Computed values

At the transition-state theory on HSE06-D3(BJ)//r2SCAN+rVV10 level, the reaction [C6H4N3]* + RuO4 → [C6H4N3]O2RuO2* at a full inhibitor layer of benzotriazole (bound by benzotriazole + OH* → C6H4N3* + H2O; 2.1 per nm²), less one molecule per cell, on amorphous SiO2 with 4.1×10¹⁴ OH/cm² (1.45 nm² cell, gas at 10 Pa) (remark: not checked against measurements; a higher saddle may lie on the way; an unconfirmed saddle; one patch of a glass that a learned potential made; the product can fall back, so it assumes a further step that takes 1 s; the reference layer relaxed to a lower form; the slab has a lower form; with estimated vibrations) shows a log₁₀ of the net reaction rate per surface site (s⁻¹) at 150 °C, side reactions ignored of -2.4, a log₁₀ of the net reaction rate per surface site (s⁻¹) at 250 °C, side reactions ignored of -1.9 and a log₁₀ of the net reaction rate per surface site (s⁻¹) at 350 °C, side reactions ignored of -1.5.
At the transition-state theory on ωB97M-V//r2SCAN+rVV10 level, the reaction Mo(CO)6 → Mo(CO)5* + CO at a full inhibitor layer of benzotriazole (bound by benzotriazole + OH* → C6H4N3* + H2O; 3.6 per nm²) on amorphous Al2O3 with 7.2 OH per nm² (1.11 nm² cell, gas at 10 Pa) (remark: not checked against measurements; from a constrained structure, not a true saddle; one patch of a glass that a learned potential made; the final products' energy is unknown; the slab has a lower form; with estimated vibrations) shows a log₁₀ of the net reaction rate per surface site (s⁻¹) at 150 °C, side reactions ignored of -62.3, a log₁₀ of the net reaction rate per surface site (s⁻¹) at 250 °C, side reactions ignored of -50.5 and a log₁₀ of the net reaction rate per surface site (s⁻¹) at 350 °C, side reactions ignored of -42.4.
According to transition-state theory on optB88-vdW//r2SCAN+rVV10, the reaction Ru(dmbd)(CO)3 → Ru(dmbd)(CO)2* + CO* (Ru(dmbd)(CO)3 = tricarbonyl(2,3-dimethylbutadiene)ruthenium) on Ru(0001) surface covered by a quarter monolayer of oxygen on hcp sites in a (2×2) pattern (1.01 nm² cell, gas at 10 Pa) (remark: r2SCAN+rVV10 missed its lab check on sticking probabilities; the product can fall back, so it assumes a further step that takes 1 s) has a log₁₀ of the net reaction rate per surface site (s⁻¹) at 150 °C, side reactions ignored of 3.4, a log₁₀ of the net reaction rate per surface site (s⁻¹) at 250 °C, side reactions ignored of 2.9, a log₁₀ of the net reaction rate per surface site (s⁻¹) at 350 °C, side reactions ignored of 2.6 and a log₁₀ of the net reaction rate per surface site (s⁻¹) at 450 °C, side reactions ignored of 2.3.
According to transition-state theory on optB88-vdW//r2SCAN+rVV10, the reaction O-H* + HfCp2Cl2 → O-Hf(C5H5)2Cl* + HCl (HfCp2Cl2 = dichlorobis(cyclopentadienyl)hafnium) at a full inhibitor layer of bis(dimethylamino)dimethylsilane (bound by SiMe2(NMe2)2 + H* → SiC4H12N* + C2H7N; 1.7 per nm²) on amorphous HfO2 with 6.7 OH per nm² (1.19 nm² cell, gas at 10 Pa) (remark: not checked against measurements; from a constrained structure, not a true saddle; one patch of a glass that a learned potential made; with estimated vibrations) has a log₁₀ of the net reaction rate per surface site (s⁻¹) at 150 °C, side reactions ignored of -10.7, a log₁₀ of the net reaction rate per surface site (s⁻¹) at 250 °C, side reactions ignored of -8.5 and a log₁₀ of the net reaction rate per surface site (s⁻¹) at 350 °C, side reactions ignored of -6.9.